Calculated properties

| Crystal | Space group | Case | Theory | Remark | Result |
|---|---|---|---|---|---|
| corundum (aluminium oxide) | - | Ga(Al)–Hᵢ center, net spin 0 μB at charge +1 and 1 μB at charge 0, in a metastable form at charge +1 | HISS | one charge is never the lowest (negative U); one vibration describes it poorly; from an extrapolated curve; such values missed their lab check | Huang Rhys factor (charge 0, from the geometry of charge +1) 58 |
| α-quartz silicon dioxide | P3₂21 | C(Si)–Hᵢ center, net spin 0 μB at charge +1 and 1 μB at charge 0, in a metastable form at charge 0 | r2SCAN meta-GGA | one charge is never the lowest (negative U); one vibration describes it poorly; such values missed their lab check | Huang Rhys factor (charge +1, from the geometry of charge 0) 39; effective phonon energy (charge +1, along the +1/0 configuration coordinate) 65 meV; Huang Rhys factor (charge 0, from the geometry of charge +1) 26; effective phonon energy (charge 0, along the +1/0 configuration coordinate) 69 meV; emission width at 0 K (hole capture at charge 0) 0.79 eV |
| wurtzite GaN | P63mc | O on N's site next to S on N's site, net spin 1 μB at charge +1 and 0 μB at charge 0 | DD-r²SCAN | one charge is never the lowest (negative U); the pair isn't bound at some charges; one vibration describes it poorly; from an extrapolated curve; such values missed their lab check | Huang Rhys factor (charge 0, from the geometry of charge +1) 28 |
| A-lanthanum(III) oxide | - | vanadium incorporated on the La sublattice, net spin 2 μB at charge 0 and 3 μB at charge -1 | r2SCAN meta-GGA | one vibration describes it poorly; from an extrapolated curve; such values missed their lab check | Huang Rhys factor (charge -1, from the geometry of charge 0) 55 |